First-principles data

crystal & symmetry & theory & electronic density of states at the Fermi level N(E$_{F}$) [per eV per atom] \\
\hline
La$_{4}$SiAs$_{2}$ & I-42d & r2SCAN+rVV10 & 1.03 \\
Cu$_{3}$BaSi$_{2}$ & C2/m & r²SCAN & 0.33 \\
ZrTi2V & P4/mmm & r²SCAN & 1.05 \\
Ba2Pd6GaSi & C2/m & r²SCAN & 0.36 \\
Zn$_{2}$RhTi$_{3}$ & P4mm & r²SCAN & 0.59 \\
InCa$_{2}$Si$_{2}$ & P4/mbm & r²SCAN & 0.32 \\
Y2Fe3B6 & Cmmm & r²SCAN & 0.30 \\
HfLa$_{3}$P$_{5}$ & P6$_{3}$/mcm & r²SCAN & 0.24 \\
Hf2Ir3In2 & R-3m & r²SCAN & 0.25 \\
W$_{3}$B$_{2}$ & P4/mbm & r²SCAN & 0.40 \\
In$_{3}$ZnMg$_{4}$ & P4/mmm & r²SCAN & 0.34 \\
CdRh$_{2}$Th & P4/mmm & r²SCAN & 0.23 \\